| formula | symmetry | system | theory | remark | result | observed |
|---|---|---|---|---|---|---|
| MgGaP | P4/nmm | - | SevenNet-l3i5 (machine-learned potential) | - | wavenumber of the lowest-lying optical phonon at the Brillouin zone centre (negative if imaginary) 36.25 cm-1 | - |
| Zn4SeSPo2 | I-4 | +3% uniaxial strain along [110], other dimensions held | hybrid DFT (HSE06) | - | wavenumber of the lowest-lying optical phonon at the Brillouin zone centre (negative if imaginary) 53.54 cm-1 | - |
| orthorhombic tridymite (SiO2) | C2221 | - | DFT (PBEsol) | - | wavenumber of the lowest-lying optical phonon at the Brillouin zone centre (negative if imaginary) 40.95 cm-1 | - |
| AgSbSe | C2/m | using the AgSbTe cell parameters | DFT (r2SCAN) | doubtful: a control may not isolate what it is meant to, or may not be quite as described | wavenumber of the lowest-lying optical phonon at the Brillouin zone centre (negative if imaginary) 16.31 cm-1 | - |
| TaNbRu4Pt2 | I4/mmm | - | hybrid DFT (HSE06) | - | wavenumber of the lowest-lying optical phonon at the Brillouin zone centre (negative if imaginary) 77.87 cm-1 | - |
| Ir-Ga compound IrGa2 | Fm-3m | - | DFT (PBEsol) | - | wavenumber of the lowest-lying optical phonon at the Brillouin zone centre (negative if imaginary) 170.3 cm-1; λep 0.679; electronic MFP λe (T = 300 K) 7.546 nm | - |
| ordered LaPtSb0.25P0.75 | Imm2 | using the La4Pt4SbAs3 cell parameters | DFT (PBEsol) | - | wavenumber of the lowest-lying optical phonon at the Brillouin zone centre (negative if imaginary) 18.03 cm-1 | - |
| Sn2O3 (tin sesquioxide) | C2/m | biaxially strained by +2% in the (001) plane | MACE-MPA-0+D3(BJ) (machine-learned potential) | - | wavenumber of the lowest-lying optical phonon at the Brillouin zone centre (negative if imaginary) 61.50 cm-1 | - |
| CaZrO3 (calcium zirconate) | R-3 | - | DFT (r2SCAN) | - | wavenumber of the lowest-lying optical phonon at the Brillouin zone centre (negative if imaginary) 161.8 cm-1; lattice thermal conductivity (κxx + κyy + κzz)/3 at room temperature 10.35 W/m·K; lattice contribution to the thermal conductivity normal to the c axis at room temperature 11.34 W/m·K; κL along the c axis at room temperature 8.379 W/m·K; average κL at room temperature (isotopically pure) 10.46 W/m·K | CaZrO3 (Pnma): thermal conductivity = 4.6 W/(m K) (commercial dielectric ceramic grade) |
| Pb2CdI6 | P-31m | -2.25% biaxial strain in the (0001) plane | DFT (LDA) | - | wavenumber of the lowest-lying optical phonon at the Brillouin zone centre (negative if imaginary) 23.48 cm-1 | - |
| AgCuHgSiS4 | I-4 | - | DFT (r2SCAN) | - | wavenumber of the lowest-lying optical phonon at the Brillouin zone centre (negative if imaginary) 32.36 cm-1 | - |
| barium silver phosphide (Ba2AgP) | R-3m | - | PET-OMat-S+D3(BJ) (machine-learned potential) | - | wavenumber of the lowest-lying optical phonon at the Brillouin zone centre (negative if imaginary) 56.39 cm-1; lattice thermal conductivity (κxx + κyy + κzz)/3 at room temperature 0.983 W/m·K; lattice contribution to the thermal conductivity normal to the c axis at room temperature 1.053 W/m·K; κL along the c axis at room temperature 0.843 W/m·K; average κL at room temperature (isotopically pure) 0.985 W/m·K | - |
| BAl2P3 | Immm | - | HSE03 | - | wavenumber of the lowest-lying optical phonon at the Brillouin zone centre (negative if imaginary) -534.0 cm-1 | - |
| Sc2O2ClBr | P4mm | - | SOGGA | - | wavenumber of the lowest-lying optical phonon at the Brillouin zone centre (negative if imaginary) 51.89 cm-1; average ε∞ 4.583; direction-averaged n(0) 2.141; linear birefringence (e-ray index minus o-ray index) -0.304 | - |
| K2CaH3F | Immm | -1% biaxial strain in the (001) plane | DFT (r2SCAN) | - | wavenumber of the lowest-lying optical phonon at the Brillouin zone centre (negative if imaginary) 72.28 cm-1 | - |
| GaAl3BAs5 | R3m | -0.75% biaxial strain in the (0001) plane | hybrid DFT (HSE06) | - | wavenumber of the lowest-lying optical phonon at the Brillouin zone centre (negative if imaginary) 50.21 cm-1 | - |
| zirconium tantalum tungsten silicide (ZrTaW2Si2) | Fmm2 | - | DFT (r2SCAN) | - | wavenumber of the lowest-lying optical phonon at the Brillouin zone centre (negative if imaginary) 87.42 cm-1 | - |
| Sr-Pb-Bi compound SrPb2Bi | P4/mmm | - | DFT (PBEsol) | - | wavenumber of the lowest-lying optical phonon at the Brillouin zone centre (negative if imaginary) 39.01 cm-1 | - |
| Ta2GaC MAX phase | - | biaxially strained by +1.2% in the (0001) plane | hybrid DFT (HSE06) | - | wavenumber of the lowest-lying optical phonon at the Brillouin zone centre (negative if imaginary) 64.41 cm-1 | - |
| AcScTeO6 | P312 | uniaxially strained by +2% along [0001], zero transverse strain | hybrid DFT (HSE06) | - | wavenumber of the lowest-lying optical phonon at the Brillouin zone centre (negative if imaginary) 101.5 cm-1 | - |
| yttrium aluminum nitride (Y2AlN3) | Immm | biaxially strained by +0.8% in the (010) plane | DFT (r2SCAN) | - | wavenumber of the lowest-lying optical phonon at the Brillouin zone centre (negative if imaginary) -291.9 cm-1; average ε∞ 7.690; direction-averaged n(0) 2.773 | - |
| TaVCSe2 | P3m1 | using the TaNbCSe2 cell parameters | rVV10 | - | wavenumber of the lowest-lying optical phonon at the Brillouin zone centre (negative if imaginary) 93.75 cm-1 | - |
| ordered In0.75Al0.25P | Pm | - | DFT (r2SCAN) | - | wavenumber of the lowest-lying optical phonon at the Brillouin zone centre (negative if imaginary) 55.67 cm-1 | - |
| Cr-Co-Ni compound CrCoNi2 | P4/mmm | - | MACE-MPA-0 (machine-learned potential) | - | wavenumber of the lowest-lying optical phonon at the Brillouin zone centre (negative if imaginary) 163.7 cm-1 | - |
| gallium aluminum nitride (Ga2AlN3) | I-4m2 | [110] axis strained uniaxially by -0.8% | DFT (PBEsol) | - | wavenumber of the lowest-lying optical phonon at the Brillouin zone centre (negative if imaginary) 171.9 cm-1; lattice thermal conductivity (κxx + κyy + κzz)/3 at room temperature 115.6 W/m·K; lattice contribution to the thermal conductivity normal to the c axis at room temperature 132.5 W/m·K; average κL at room temperature (isotopically pure) 126.2 W/m·K | - |
| ZrSn2S3Se3 | P3m1 | biaxially strained by -0.5% in the (0001) plane | PET-OMat-S+D3(BJ) (machine-learned potential) | - | wavenumber of the lowest-lying optical phonon at the Brillouin zone centre (negative if imaginary) 20.22 cm-1 | - |
| GeSiCSn | Cc | under 10 GPa | DFT (PBEsol) | - | wavenumber of the lowest-lying optical phonon at the Brillouin zone centre (negative if imaginary) 85.15 cm-1 | - |
| MgAcGeBr | R-3m | under 0.5 GPa | r2SCAN+D3(BJ) | - | wavenumber of the lowest-lying optical phonon at the Brillouin zone centre (negative if imaginary) 38.13 cm-1 | - |
| BaScSiF | P4/nmm | biaxially strained by +1.5% in the (100) plane | DFT (r2SCAN) | - | wavenumber of the lowest-lying optical phonon at the Brillouin zone centre (negative if imaginary) 55.71 cm-1 | - |
| YLuPAsO8 | I-4m2 | - | DFT (PBEsol) | - | wavenumber of the lowest-lying optical phonon at the Brillouin zone centre (negative if imaginary) 97.79 cm-1; average ε∞ 3.525; direction-averaged n(0) 1.877; linear birefringence (e-ray index minus o-ray index) 0.114 | - |
| Ga5N2Sb3 | R3m | - | DFT (PBEsol) | - | wavenumber of the lowest-lying optical phonon at the Brillouin zone centre (negative if imaginary) 29.48 cm-1 | - |
| ordered ZnSn0.5Si0.5Sb0.5As1.5 | P1 | - | DFT (r2SCAN) | - | wavenumber of the lowest-lying optical phonon at the Brillouin zone centre (negative if imaginary) 66.14 cm-1 | - |